Y2LuMn3O9 (P63cm) by PBE+U → E<sub>f</sub> -3.08 eV atom⁻¹
CoAgGaSb (Pmn21) by PBEsol (remark: doubtful: it includes the strain energy of another functional's geometry) → E<sub>f</sub> 0.04 eV atom⁻¹
monoclinic Sn<sub>2</sub>Ni<sub>5</sub>Ag (No. 6) by MACE-MPA-0 (machine-learned potential) → E<sub>f</sub> -0.07 eV atom⁻¹
hexagonal TiTaC<sub>2</sub> (No. 187) by PET-OMat-S (machine-learned potential) → E<sub>f</sub> -0.60 eV atom⁻¹
tetragonal Sn<sub>2</sub>SrPbO<sub>6</sub> (No. 123) by r2SCAN → E<sub>f</sub> -2.03 eV atom⁻¹
hexagonal Sn<sub>2</sub>W (No. 180) by SevenNet-0 (machine-learned potential) → E<sub>f</sub> 0.65 eV atom⁻¹
Ru2CoPdSi8 (P2/m) by LDA → E<sub>f</sub> -0.40 eV atom⁻¹
LaAlPAs (P3m1) by PBE (remark: doubtful: it includes the strain energy of another functional's geometry) → E<sub>f</sub> -0.58 eV atom⁻¹
rhombohedral Y<sub>5</sub>N<sub>3</sub>P<sub>2</sub> (No. 166) by LAK (remark: doubtful: it includes the strain energy of another functional's geometry) → E<sub>f</sub> -1.65 eV atom⁻¹
triclinic H<sub>12</sub>CuSnN<sub>2</sub>O<sub>6</sub> (No. 2) by PBEsol+D3 (remark: doubtful: it includes the strain energy of another functional's geometry) → E<sub>f</sub> -0.94 eV atom⁻¹
tetragonal Ag<sub>2</sub>KPS<sub>4</sub> (No. 121) by PBE → E<sub>f</sub> -0.48 eV atom⁻¹
hexagonal Ru<sub>6</sub>LaLuSi<sub>4</sub> (No. 191) by PBEsol → E<sub>f</sub> -0.62 eV atom⁻¹
trigonal MgGeNP (No. 156) by PBE → E<sub>f</sub> -0.38 eV atom⁻¹
orthorhombic ordered Zr<sub>0.25</sub>Hf<sub>0.75</sub>O<sub>2</sub> (No. 47) by r2SCAN (remark: doubtful: it includes the strain energy of another functional's geometry) → E<sub>f</sub> -3.85 eV atom⁻¹
tetragonal Ga<sub>9</sub>Ru<sub>5</sub>Eu<sub>2</sub> (No. 139) by PBE+U → E<sub>f</sub> -0.37 eV atom⁻¹
cubic TiAs (No. 225) by r²SCAN+rVV10 → E<sub>f</sub> -0.98 eV atom⁻¹; vs experiment: TiAs (P63/mmc): formation enthalpy -149.7 kJ/mol